Computed values

r2SCAN+U shifted to the HSE06 gap gives FrMnF4·2H2O (space group C2/c) an onset of direct absorption at 1 per μm of 4.20 eV, a calculated onset above band gap of 0.07 eV, an onset of direct absorption at 10 per μm of 6.71 eV, a direct absorption at 589 nm of 0.00 per μm and an efficiency of an ideal solar cell 0.5 μm thick by direct absorption of 0.0 %.
r2SCAN+U shifted to the HSE06 gap predicts that inverse spinel nickel aluminate (space group Imma) has an onset of direct absorption at 1 per μm of 4.71 eV, a calculated onset above band gap of 0.68 eV, an onset of direct absorption at 10 per μm of 5.23 eV, a direct absorption at 589 nm of 0.00 per μm and an efficiency of an ideal solar cell 0.5 μm thick by direct absorption of 0.0 %.
r2SCAN+rVV10 shifted to the HSE06 gap predicts that C18H12O14Yb2 (space group P-1) has an onset of direct absorption at 1 per μm of 4.12 eV, a calculated onset above band gap of 0.00 eV, an onset of direct absorption at 10 per μm of 6.97 eV, a direct absorption at 589 nm of 0.00 per μm and an efficiency of an ideal solar cell 0.5 μm thick by direct absorption of 0.0 %.
r2SCAN+U shifted to the HSE06 gap predicts that Na3FeSiO4(CO3) (space group P21/m) has an onset of direct absorption at 1 per μm of 4.14 eV, a calculated onset above band gap of 0.08 eV, an onset of direct absorption at 10 per μm of 4.43 eV, a direct absorption at 589 nm of 0.00 per μm and an efficiency of an ideal solar cell 0.5 μm thick by direct absorption of 0.0 %.
r2SCAN+U shifted to the HSE06 gap predicts that Bi2CoFeO6 (space group P4mm) has an onset of direct absorption at 1 per μm of 3.17 eV, a calculated onset above band gap of 0.53 eV, an onset of direct absorption at 10 per μm of 3.29 eV, a direct absorption at 589 nm of 0.00 per μm and an efficiency of an ideal solar cell 0.5 μm thick by direct absorption of 2.5 %.
r2SCAN shifted to the HSE06 gap gives BaV2SiO8 (space group C2/m) an onset of direct absorption at 1 per μm of 4.80 eV, a calculated onset above band gap of 0.21 eV, an onset of direct absorption at 10 per μm of 4.94 eV, a direct absorption at 589 nm of 0.00 per μm and an efficiency of an ideal solar cell 0.5 μm thick by direct absorption of 0.0 %.
r2SCAN+rVV10 shifted to the HSE06 gap gives C12H12NaO12Y (space group C222_1) an onset of direct absorption at 1 per μm of 4.47 eV, a calculated onset above band gap of 0.70 eV, an onset of direct absorption at 10 per μm of 4.51 eV, a direct absorption at 589 nm of 0.00 per μm and an efficiency of an ideal solar cell 0.5 μm thick by direct absorption of 0.0 %.
r2SCAN shifted to the HSE06 gap gives barium bismuth titanate (space group I4/mmm) an onset of direct absorption at 1 per μm of 3.78 eV, a calculated onset above band gap of 0.71 eV, an onset of direct absorption at 10 per μm of 4.40 eV, a direct absorption at 589 nm of 0.00 per μm and an efficiency of an ideal solar cell 0.5 μm thick by direct absorption of 0.3 %.
r2SCAN shifted to the HSE06 gap gives KNa2NpF6 (space group R3) an onset of direct absorption at 1 per μm of 3.28 eV, a calculated onset above band gap of 0.17 eV, an onset of direct absorption at 10 per μm of 5.28 eV, a direct absorption at 589 nm of 0.00 per μm and an efficiency of an ideal solar cell 0.5 μm thick by direct absorption of 1.3 %.
r2SCAN+U shifted to the HSE06 gap predicts that Cu3Ni(OH)6Cl2 (space group R-3m) has an onset of direct absorption at 1 per μm of 3.89 eV, a calculated onset above band gap of 0.08 eV, an onset of direct absorption at 10 per μm of 4.23 eV, a direct absorption at 589 nm of 0.00 per μm and an efficiency of an ideal solar cell 0.5 μm thick by direct absorption of 0.1 %.
r2SCAN shifted to the HSE06 gap gives Cu4ZrS4 (space group I-42m) an onset of direct absorption at 1 per μm of 2.93 eV, a calculated onset above band gap of 0.11 eV, an onset of direct absorption at 10 per μm of 3.27 eV, a direct absorption at 589 nm of 0.00 per μm and an efficiency of an ideal solar cell 0.5 μm thick by direct absorption of 5.1 %.
r2SCAN+rVV10 shifted to the HSE06 gap predicts that Sr3Se2I2 (space group C2/m) has an onset of direct absorption at 1 per μm of 4.03 eV, a calculated onset above band gap of 0.41 eV, an onset of direct absorption at 10 per μm of 4.25 eV, a direct absorption at 589 nm of 0.00 per μm and an efficiency of an ideal solar cell 0.5 μm thick by direct absorption of 0.0 %.
r2SCAN shifted to the HSE06 gap predicts that K7Ta(SO4)6 (space group R-3) has an onset of direct absorption at 1 per μm of 5.33 eV, a calculated onset above band gap of 0.01 eV, an onset of direct absorption at 10 per μm of 5.65 eV, a direct absorption at 589 nm of 0.00 per μm and an efficiency of an ideal solar cell 0.5 μm thick by direct absorption of 0.0 %.
r2SCAN+rVV10 shifted to the HSE06 gap predicts that Zn(O2)Cl2 (space group P-1) has an onset of direct absorption at 1 per μm of 5.02 eV, a calculated onset above band gap of 0.09 eV, an onset of direct absorption at 10 per μm of 5.13 eV, a direct absorption at 589 nm of 0.00 per μm and an efficiency of an ideal solar cell 0.5 μm thick by direct absorption of 0.0 %.
r2SCAN shifted to the HSE06 gap + SOC predicts that Na4PbCl6 (space group Cmcm) has an onset of direct absorption at 1 per μm of 4.50 eV, a calculated onset above band gap of 0.15 eV, an onset of direct absorption at 10 per μm of 4.54 eV, a direct absorption at 589 nm of 0.00 per μm and an efficiency of an ideal solar cell 0.5 μm thick by direct absorption of 0.0 %.
r2SCAN shifted to the HSE06 gap predicts that Ba2NdBiO6 (space group C2/m) (remark: 4f levels left out) has an onset of direct absorption at 1 per μm of 4.09 eV, a calculated onset above band gap of 0.57 eV, an onset of direct absorption at 10 per μm of 4.39 eV, a direct absorption at 589 nm of 0.00 per μm and an efficiency of an ideal solar cell 0.5 μm thick by direct absorption of 0.1 %.
r2SCAN+rVV10 shifted to the HSE06 gap predicts that K2ScP2S7 (space group P-1) has an onset of direct absorption at 1 per μm of 3.34 eV, a calculated onset above band gap of 0.10 eV, an onset of direct absorption at 10 per μm of 3.65 eV, a direct absorption at 589 nm of 0.00 per μm and an efficiency of an ideal solar cell 0.5 μm thick by direct absorption of 2.0 %.
r2SCAN+rVV10 shifted to the HSE06 gap gives Ca2MgBr6 (space group C2/m) an onset of direct absorption at 1 per μm of 5.58 eV, a calculated onset above band gap of 0.19 eV, an onset of direct absorption at 10 per μm of 6.27 eV, a direct absorption at 589 nm of 0.00 per μm and an efficiency of an ideal solar cell 0.5 μm thick by direct absorption of 0.0 %.
r2SCAN shifted to the HSE06 gap predicts that sodium tetrachloroberyllate (space group Pnma) has an onset of direct absorption at 1 per μm of 7.16 eV, a calculated onset above band gap of 0.17 eV, an onset of direct absorption at 10 per μm of 7.79 eV, a direct absorption at 589 nm of 0.00 per μm and an efficiency of an ideal solar cell 0.5 μm thick by direct absorption of 0.0 %.
r2SCAN+rVV10 shifted to the HSE06 gap gives KLiPbCl4 (space group P21/m) an onset of direct absorption at 1 per μm of 5.02 eV, a calculated onset above band gap of 0.12 eV, an onset of direct absorption at 10 per μm of 5.15 eV, a direct absorption at 589 nm of 0.00 per μm and an efficiency of an ideal solar cell 0.5 μm thick by direct absorption of 0.0 %.
r2SCAN shifted to the HSE06 gap predicts that K3ScCr2S6 (space group C2/m) has an onset of direct absorption at 1 per μm of 2.86 eV, a calculated onset above band gap of 0.27 eV, an onset of direct absorption at 10 per μm of 2.95 eV, a direct absorption at 589 nm of 0.00 per μm and an efficiency of an ideal solar cell 0.5 μm thick by direct absorption of 5.7 %.
r2SCAN shifted to the HSE06 gap predicts that SrHfO3 (space group P4/mbm) has an onset of direct absorption at 1 per μm of 5.64 eV, a calculated onset above band gap of 0.33 eV, an onset of direct absorption at 10 per μm of 6.19 eV, a direct absorption at 589 nm of 0.00 per μm and an efficiency of an ideal solar cell 0.5 μm thick by direct absorption of 0.0 %.
r2SCAN+rVV10 shifted to the HSE06 gap predicts that AlAsS4 (space group I-4) has an onset of direct absorption at 1 per μm of 3.27 eV, a calculated onset above band gap of 0.60 eV, an onset of direct absorption at 10 per μm of 3.49 eV, a direct absorption at 589 nm of 0.00 per μm and an efficiency of an ideal solar cell 0.5 μm thick by direct absorption of 2.2 %.
r2SCAN shifted to the HSE06 gap gives Rb2PbO3 (space group Cmc2_1) an onset of direct absorption at 1 per μm of 2.82 eV, a calculated onset above band gap of 0.09 eV, an onset of direct absorption at 10 per μm of 3.41 eV, a direct absorption at 589 nm of 0.00 per μm and an efficiency of an ideal solar cell 0.5 μm thick by direct absorption of 6.5 %.